DFT results

According to PBE+U, CsNiSi3O8 (space group C2) has a maximum atom-resolved spin moment of 2.160 Bohr magnetons.
According to PBE+U, GdRu2SiC (space group Cmcm) has a maximum atom-resolved spin moment of 6.880 Bohr magnetons.
According to WC, MgMnTe2 (space group No. 164) (remark: not the ground state) has a maximum atom-resolved spin moment of 4.077 Bohr magnetons.
According to WC, nickelous oxide (space group No. 166) has a maximum atom-resolved spin moment of 1.326 Bohr magnetons. In the lab, it shows an ordered moment of 2 μB (rhombohedral, for Ni, neutron diffraction).